Simulation summary

r²SCAN run on Na2Pd3O4(001) [Immm, orthorhombic], terminated by Na over 2 O, from the bulk band edges (remark: The ionisation energy lies outside the usual range, so it may be wrong) finished: ionisation energy = 1.73 eV
HSE run on ZnGa2O4(110) [Imma, orthorhombic], terminated by a half-occupied layer of Ga over ZnGaO4, from the bulk band edges finished: ionisation energy = 7.27 eV
r²SCAN run on delafossite SmCuO2(11-20), terminated by SmCuO2 over SmCuO2, from the bulk band edges (remark: 4f levels left out) finished: ionisation energy = 4.18 eV
r2SCAN+rVV10 run on BaMg2P2(0001) [P-3m1, trigonal], terminated by Mg over P, from the bulk band edges finished: ionisation energy = 4.12 eV
HSE run on ordered Mg0.2Cd0.8Te(01-120) [R3m, rhombohedral], terminated by MgCd4Te5 over MgCd4Te5, from the bulk band edges finished: ionisation energy = 5.82 eV
HSE run on β-Ga2O3(20-1) [C2/m, monoclinic], terminated by a half-occupied layer of Ga over 2 O, from the bulk band edges finished: ionisation energy = 8.47 eV
HSE run on CdBeO2 [I-42d], (110) surface, ending in O over CdBe, from the bulk band edges finished: ionisation energy = 6.83 eV
r2SCAN+U run on hexagonal SrNiO3(10-12), terminated by 2 O over SrO, from the bulk band edges finished: ionisation energy = 6.54 eV
HSE run on CaB4O7(100) [Pmn21, orthorhombic], terminated by CaO over B, from the bulk band edges finished: ionisation energy = 6.44 eV
HSE run on FeTaO4(011) [P2/c, monoclinic], terminated by O over Fe, from the bulk band edges finished: ionisation energy = 7.54 eV
HSE run on double perovskite Sr2CaTeO6(001), terminated by O over 2 Sr, from the bulk band edges finished: ionisation energy = 5.64 eV
r²SCAN run on α-Al2O3 [R-3c], (10-11) surface, ending in O over Al, O and Al, from the bulk band edges finished: ionisation energy = 8.61 eV